First-principles data

When an In atom (bonded to 4 O and 1 H; to 5 O without the defect; 1.89 Å from the defect) at interstitial H (charge -1; as H on metal; nearest metals Zn at 1.7 Å, In at 1.9 Å, Zn at 2.7 Å, In at 2.9 Å and Ga at 3.3 Å) in InGaZnO₄ with an amorphous structure is calculated with HSE06 on r2SCAN geometries (remark: such values missed their lab check, which had only other elements; a learned potential made the glass; usually not the lowest form at this charge; includes a lasting rearrangement of the glass), the ¹¹⁵In NQCC (C_Q) is 256 MHz.